a-InGaZnO (In:Ga:Zn = 3:1:2), Zn atom (bonded to 4 O; 2.90 Å from the defect) at interstitial H (charge -1; as a hydroxyl; nearest metals Zn at 2.3 Å, Zn at 2.5 Å, In at 2.8 Å, In at 2.8 Å and Zn at 2.9 Å) / HSE06 on r2SCAN geometries (remark: such values missed their lab check; a learned potential made the glass; it may ionize in a larger cell; metals trap two of the electrons, and in HSE06 such forms are almost never as stable as charge +1) / zinc-67 quadrupolar coupling C_Q: -15.0 MHz
polar o-phase (Pca21) Hf0.5Zr0.5O2 (111) film with 8 layers of metal ions and vacuum on both sides, polar axis c, Hf and Zr in alternate planes, bare / r2SCAN+rVV10 (remark: not checked against measurements) / cation-plane spacing d(1–2), numbered inwards from the face at the positive end of the polarisation: 2.952 Å / cation-plane spacing d(2–3), numbered inwards from the face at the positive end of the polarisation: 2.964 Å / cation-plane spacing d(3–4), numbered inwards from the face at the positive end of the polarisation: 2.964 Å / cation-plane spacing d(4–5), numbered inwards from the face at the positive end of the polarisation: 2.965 Å / cation-plane spacing d(5–6), numbered inwards from the face at the positive end of the polarisation: 2.966 Å / cation-plane spacing d(6–7), numbered inwards from the face at the positive end of the polarisation: 2.961 Å